## tetragonal La16MgCu15Sb32 (No. 121)
r²SCAN+rVV10 results
bulk modulus K: 72 GPa

## trigonal BeRe2O8 (No. 164)
DFT (r2SCAN) results
bulk modulus K: 37 GPa

## Zr31MoN32 (Pm-3m)
DFT (r2SCAN) results
bulk modulus K: 265 GPa

## monoclinic HoRh3As2 (No. 12)
DFT (r2SCAN) results
bulk modulus K: 173 GPa

## rhombohedral Gd3Fe2Ni7 (No. 166)
DFT (r2SCAN) results
bulk modulus K: 128 GPa

## triclinic Ni5Rh6 (No. 2)
r²SCAN+rVV10 results
bulk modulus K: 235 GPa

## tetragonal KLiO (No. 139)
r²SCAN+rVV10 results
bulk modulus K: 32 GPa

## rhombohedral Li3Pd3Tl2 (No. 160)
DFT (r2SCAN) results
bulk modulus K: 80 GPa

## trigonal ordered Hf0.2Ti0.8Se2 (No. 164)
r²SCAN+rVV10 results
bulk modulus K: 36 GPa

## orthorhombic Hg2CdTe2Se (No. 44)
r²SCAN+rVV10 results
bulk modulus K: 46 GPa

## orthorhombic Tb3NS3 (No. 62)
r²SCAN+D4 results
bulk modulus K: 75 GPa

## Ni6GeSi (P4/mmm)
DFT (r2SCAN) results
bulk modulus K: 227 GPa

## tetragonal Hf3S2 (No. 139)
r²SCAN+D4 results
bulk modulus K: 103 GPa

## orthorhombic RbZnAuS2 (No. 67)
r²SCAN+rVV10 results
bulk modulus K: 30 GPa

## hexagonal BaRh2Zn3 (No. 191)
r²SCAN+rVV10 results
bulk modulus K: 98 GPa

## rhombohedral Mn3WO6 (No. 146)
r²SCAN+U+rVV10 results
bulk modulus K: 151 GPa

## AsPO4 (Pnma)
r²SCAN+rVV10 results
bulk modulus K: 44 GPa

## Gd2Ru2O7 (Fd-3m)
DFT (r2SCAN) results
bulk modulus K: 206 GPa

## Sc5GeS5 (C2/m)
DFT (r2SCAN) results
bulk modulus K: 83 GPa

## Ba3Hf2O7 (I4/mmm)
r²SCAN+rVV10 results
bulk modulus K: 140 GPa

## HfFeGe2 (Pbam)
DFT (r2SCAN) results
bulk modulus K: 137 GPa

## Ba8Cu8O19 (P1)
DFT (r2SCAN) results
bulk modulus K: 91 GPa

## rhombohedral Fe5Co4Ge (No. 166)
DFT (r2SCAN) results
bulk modulus K: 207 GPa

## tetragonal YPd5Sn (No. 123)
DFT (r2SCAN) results
bulk modulus K: 135 GPa

## Nd2AlGe6 (C2/m)
DFT (r2SCAN) results
bulk modulus K: 79 GPa

## orthorhombic Na2W2O7 (No. 36)
r²SCAN+rVV10 results
bulk modulus K: 92 GPa

## Rb2TcBr4Cl2 (I4/mmm)
r²SCAN+rVV10 results
bulk modulus K: 18 GPa

## hexagonal NaGeAs (No. 186)
DFT (r2SCAN) results
bulk modulus K: 39 GPa

## Sc5Ni4Si6 (Immm)
DFT (r2SCAN) results
bulk modulus K: 133 GPa

## cubic MgZnGe (No. 216)
DFT (r2SCAN) results
bulk modulus K: 66 GPa

## monoclinic Zr4GeTe5 (No. 12)
r²SCAN+rVV10 results
bulk modulus K: 57 GPa

## tetragonal GaSn2Bi (No. 122)
r²SCAN+rVV10 results
bulk modulus K: 44 GPa